[G0W0@ωB97X-D3(BJ)//ωB97X-D3(BJ)] gaseous C5F12, name: perfluoropentane (remark: not checked against measurements): ionization energy of occupied level 18, counted from the highest, degenerate levels grouped = 25.1 eV, ionization energy of occupied level 19, counted from the highest, degenerate levels grouped = 26.6 eV, ionization energy of occupied level 20, counted from the highest, degenerate levels grouped = 27.4 eV, ionization energy of occupied level 21, counted from the highest, degenerate levels grouped = 39.3 eV, ionization energy of occupied level 23, counted from the highest, degenerate levels grouped = 40.9 eV